First-principles data

Pt5Ag7 (P-3m1) / r2SCAN+D4 / width of the energy window where the principal components of Re ε differ in sign 0.00 eV / metric chroma (C*) 8 / CIELAB L* 84 / a* value 0.00 / color coordinate b* 8 / smallest principal value of ħω_p 4.24 eV
HoMgIn (P-62m) / r2SCAN+rVV10 / width of the energy window where the principal components of Re ε differ in sign 0.00 eV / metric chroma (C*) 3 / CIELAB L* 81.9 / a* value -1 / color coordinate b* 2 / smallest principal value of ħω_p 1.53 eV
Sc3CoRu2 (Cmmm) / DFT (r2SCAN) / width of the energy window where the principal components of Re ε differ in sign 0.00 eV / metric chroma (C*) 4 / CIELAB L* 73 / a* value -1 / color coordinate b* 4 / smallest principal value of ħω_p 2.15 eV
Cu2ZnGeTe3S (Cm) / r2SCAN+rVV10 / width of the energy window where the principal components of Re ε differ in sign 0.00 eV / metric chroma (C*) 4 / CIELAB L* 62 / a* value -1 / color coordinate b* -4 / planar-surface α_s 67 %
NiSbO4 (I41md) / DFT (r2SCAN) / width of the energy window where the principal components of Re ε differ in sign 0.00 eV / metric chroma (C*) 9 / CIELAB L* 42 / a* value -3 / color coordinate b* -8 / planar-surface α_s 70 %
ThCo2Ga3 (P6/mmm) / DFT (r2SCAN) / width of the energy window where the principal components of Re ε differ in sign 0.00 eV / metric chroma (C*) 9 / CIELAB L* 74.8 / a* value 1 / color coordinate b* 9 / smallest principal value of ħω_p 4.28 eV
SbTeSe4 (P2/m) / r2SCAN+rVV10 / width of the energy window where the principal components of Re ε differ in sign 0.00 eV / metric chroma (C*) 3 / CIELAB L* 76 / a* value -3 / color coordinate b* -1 / smallest principal value of ħω_p 2.45 eV
A15 Zr3Au / DFT (r2SCAN) / width of the energy window where the principal components of Re ε differ in sign 0.00 eV / metric chroma (C*) 7 / CIELAB L* 86 / a* value -1 / color coordinate b* 7 / smallest principal value of ħω_p 3.74 eV
Bi4As3S (Pm) / DFT (r2SCAN) / width of the energy window where the principal components of Re ε differ in sign 0.00 eV / metric chroma (C*) 1 / CIELAB L* 90 / a* value -1 / color coordinate b* -1 / smallest principal value of ħω_p 3.48 eV
MnIr8 (I4/mmm) / DFT (r2SCAN) / width of the energy window where the principal components of Re ε differ in sign 0.00 eV / metric chroma (C*) 0.0 / CIELAB L* 88 / a* value 0.00 / color coordinate b* 0.0 / smallest principal value of ħω_p 5.66 eV
Ba2TaNb4O9 (P4/mmm) / DFT (r2SCAN) / width of the energy window where the principal components of Re ε differ in sign 0.51 eV / metric chroma (C*) 18 / CIELAB L* 65 / a* value -6 / color coordinate b* 17 / smallest principal value of ħω_p 0.85 eV
LaIr5 (P6/mmm) / DFT (r2SCAN) / width of the energy window where the principal components of Re ε differ in sign 0.00 eV / metric chroma (C*) 5 / CIELAB L* 85 / a* value -1 / color coordinate b* 5 / smallest principal value of ħω_p 4.64 eV
Mn3Al5 (P4/mmm) / DFT (r2SCAN) / width of the energy window where the principal components of Re ε differ in sign 0.00 eV / metric chroma (C*) 2 / CIELAB L* 82 / a* value -1 / color coordinate b* 2 / smallest principal value of ħω_p 2.53 eV
ordered Sn0.25Ge0.75 (P-4m2) / r2SCAN+rVV10 / width of the energy window where the principal components of Re ε differ in sign 0.00 eV / metric chroma (C*) 3 / CIELAB L* 71 / a* value 2 / color coordinate b* -3 / planar-surface α_s 56 %
Fe6Co (R-3m) / DFT (r2SCAN) / width of the energy window where the principal components of Re ε differ in sign 0.00 eV / metric chroma (C*) 3 / CIELAB L* 78 / a* value -1 / color coordinate b* 3 / smallest principal value of ħω_p 5.45 eV
SrPd6P2 (Pa-3) / DFT (r2SCAN) / width of the energy window where the principal components of Re ε differ in sign 0.00 eV / metric chroma (C*) 1 / CIELAB L* 73 / a* value 0.00 / color coordinate b* 1 / smallest principal value of ħω_p 1.97 eV